compound	space group	system	method	result
MoSTe	#194	statistically disordered mixed crystal	r2SCAN+rVV10	alloy mixing energy E_mix 26.3 meV/atom; regular-solution coefficient of the mixing energy 0.158 eV per shared site; calculated density 6.34 g/cm3; excess volume relative to Vegard's law 3.0 %
LaSc0.25Rh0.75O3	#62	statistically disordered mixed crystal	DFT (r2SCAN)	alloy mixing energy E_mix -3.0 meV/atom; regular-solution coefficient of the mixing energy -0.081 eV per shared site; calculated density 7.20 g/cm3; excess volume relative to Vegard's law -0.3 %
Zr6Fe0.75Pt0.25Sb2	#189	statistically disordered mixed crystal	DFT (r2SCAN)	alloy mixing energy E_mix 2.1 meV/atom; regular-solution coefficient of the mixing energy 0.101 eV per shared site; calculated density 7.53 g/cm3; excess volume relative to Vegard's law -0.2 %
Cu2Hg0.75Mn0.25SiSe4	#31	statistically disordered mixed crystal	DFT (r2SCAN)	alloy mixing energy E_mix 0.9 meV/atom; regular-solution coefficient of the mixing energy 0.039 eV per shared site; total spin moment per atom 0.00 Bohr magnetons per atom; calculated density 5.91 g/cm3; excess volume relative to Vegard's law 0.0 %
ZnTi0.625Ge0.375O3	#148	statistically disordered mixed crystal	DFT (r2SCAN)	alloy mixing energy E_mix 14.1 meV/atom; regular-solution coefficient of the mixing energy 0.302 eV per shared site; calculated density 5.59 g/cm3; excess volume relative to Vegard's law 0.1 %
Si0.933Ir0.067C	#216	statistically disordered mixed crystal	DFT (r2SCAN)	alloy mixing energy E_mix 83.9 meV/atom; regular-solution coefficient of the mixing energy 2.696 eV per shared site; calculated density 4.03 g/cm3; excess volume relative to Vegard's law 0.6 %
Sr0.917Ca0.083Ta2O6	#62	statistically disordered mixed crystal	DFT (r2SCAN)	alloy mixing energy E_mix 1.4 meV/atom; regular-solution coefficient of the mixing energy 0.161 eV per shared site; calculated density 7.62 g/cm3; excess volume relative to Vegard's law 0.0 %
CaV1.5Rh0.5O4	P21/c	random alloy	r2SCAN+U	alloy mixing energy E_mix 1.4 meV/atom; regular-solution coefficient of the mixing energy 0.026 eV per shared site; calculated density 5.16 g/cm3; excess volume relative to Vegard's law 0.1 %